First-principles data

Mn3Fe (space group Immm) by r2SCAN+rVV10 -> energy gain of noncollinear order over the lowest collinear state 13.5 meV per magnetic atom, energy gain of noncollinear order at fixed geometry 7.0 meV per magnetic atom, E(lowest coplanar or collinear) − E(noncoplanar) 0.0 meV per magnetic atom, energy gain of the lowest magnetic state found (collinear or noncollinear) over the trial's own order 13.5 meV per magnetic atom, angle between the nearest non-collinear spins 96 deg, net magnetic moment per magnetic atom with unconstrained spin directions 0.00 μ_B
Cu2O(SO4) (space group C2/m) by r2SCAN meta-GGA -> energy gain of noncollinear order over the lowest collinear state 0.0 meV per magnetic atom, energy gain of noncollinear order at fixed geometry 0.6 meV per magnetic atom, E(lowest coplanar or collinear) − E(noncoplanar) 0.0 meV per magnetic atom, energy gain of the lowest magnetic state found (collinear or noncollinear) over the trial's own order 0.0 meV per magnetic atom, net magnetic moment per magnetic atom with unconstrained spin directions 0.00 μ_B, net magnetization μ₀M with unconstrained spin directions 0.00 T
double perovskite La2FeCrO6 (space group P21/c) by r2SCAN+U -> energy gain of noncollinear order over the lowest collinear state 0.0 meV per magnetic atom, energy gain of noncollinear order at fixed geometry 0.0 meV per magnetic atom, E(lowest coplanar or collinear) − E(noncoplanar) 0.0 meV per magnetic atom, energy gain of the lowest magnetic state found (collinear or noncollinear) over the trial's own order 0.0 meV per magnetic atom, net magnetic moment per magnetic atom with unconstrained spin directions 1.00 μ_B, net magnetization μ₀M with unconstrained spin directions 0.19 T